DFT results

r2SCAN meta-GGA gives TaPt [P4/mmm] a bulk modulus B of 268 GPa.
PET-OMat-S (machine-learned potential) predicts that Zr₂Si (dizirconium silicide) [I4/mcm] has a min. optical phonon freq. at Γ (imag. as negative) of 138.8 cm^-1.
TASK predicts that SrHg₃F₈ [Pm-3m] (remark: doubtful) has a hole effective mass (harmonic mean over directions) of 2.765 mₑ.
BEEF-vdW predicts that CuAu-type copper indium disulfide ((001) plane strained biaxially by -0.5%) has a strain-induced change in total energy of 0.280 meV per atom and an average in-plane normal stress (+ tensile, − compressive) of -0.356 GPa.